{"compound": "Hf2ZrPd4Si4", "space_group": "C2/m", "system": "neutral Hf-on-Pd antisite, 33-atom cell", "method": "HSE", "calculated E_gap (HOMO-LUMO) [eV]": 0.000}
{"compound": "Cu₂SnCl₆", "system": "neutral v_Sn in a sheet, 36-atom cell", "method": "HSE", "calculated E_gap (HOMO-LUMO) [eV]": 0.269, "total spin magnetic moment of the cell [μB]": 4, "largest atomic spin magnetic moment [μB]": 0.521}
{"compound": "In4Ga3As4Sb3", "space_group": "Cm", "system": "neutral In vacancy (next to 3 As and 1 Sb), 42-atom cell", "method": "HSE", "calculated E_gap (HOMO-LUMO) [eV]": 0.000}
{"compound": "Sn₃Ge₅Si₄", "space_group": "Cm", "system": "C_Ge (site 5 of 5), 1 in 15", "method": "HISS", "calculated E_gap (HOMO-LUMO) [eV]": 0.081}
{"compound": "Cd₂ZnS₂Te", "space_group": "P3m1", "system": "Hg_Cd (next to 4 S), 1 in 8", "method": "GGA-PBEsol", "calculated E_gap (HOMO-LUMO) [eV]": 0.000}
{"compound": "SrBi2ZrO6", "space_group": "R3", "system": "neutral Zr vacancy, 40-atom cell", "method": "TASK", "calculated E_gap (HOMO-LUMO) [eV]": 1.606}
{"compound": "ordered Cd₀.₂₅Hg₀.₇₅S₀.₂₅Te₀.₇₅", "space_group": "Amm2", "system": "Sb_Te (next to 4 Hg), 8.33% Sb", "method": "HSE", "calculated E_gap (HOMO-LUMO) [eV]": 0.000}
{"compound": "CoGeTe", "space_group": "Pbca", "method": "optPBE-vdW", "calculated E_gap (HOMO-LUMO) [eV]": 0.066}
{"compound": "magnesium selenate", "space_group": "Pnma", "system": "Br_O (site 3 of 3), 1 in 32", "method": "r2SCAN+D4", "calculated E_gap (HOMO-LUMO) [eV]": 0.934}
{"compound": "UCoO₄", "space_group": "Imma", "system": "Fe_Co, 1 in 4", "method": "GGA-PBEsol", "calculated E_gap (HOMO-LUMO) [eV]": 0.000}
{"compound": "Hf₂ZrSnSe₈", "space_group": "P3m1", "system": "Br_Se (site 3 of 8), 1 in 24", "method": "rVV10", "calculated E_gap (HOMO-LUMO) [eV]": 0.000}
{"compound": "In7PAsSb5", "space_group": "P1", "system": "Bi substituting for Sb (site 4 of 5), 1 in 10", "method": "HSE", "calculated E_gap (HOMO-LUMO) [eV]": 0.000}
{"compound": "SnGe5Si2", "space_group": "Pmm2", "system": "In substituting for Sn, 1 in 4", "method": "DFT-LDA", "calculated E_gap (HOMO-LUMO) [eV]": 0.000}
{"compound": "ordered WS₀.₅Te₁.₅", "space_group": "P-3m1", "system": "Nb_W (next to 6 Te), 25% Nb", "method": "GGA-PBEsol", "remark": "doubtful: the moment doesn't fit the electron count, so bands are partly filled on this k-mesh", "calculated E_gap (HOMO-LUMO) [eV]": 0.000}
{"compound": "ordered Ga₀.₅Al₀.₅As₀.₂₅Sb₀.₇₅", "space_group": "Pm", "system": "neutral v_Sb (site 6 of 6), 32-atom cell", "method": "r2SCAN+SOC", "calculated E_gap (HOMO-LUMO) [eV]": 0.000}
{"compound": "ordered Cd₀.₅Hg₀.₁₂₅Zn₀.₃₇₅Se", "space_group": "P3m1", "system": "neutral v_Cd (site 4 of 4), 48-atom cell", "method": "HSE", "calculated E_gap (HOMO-LUMO) [eV]": 0.000}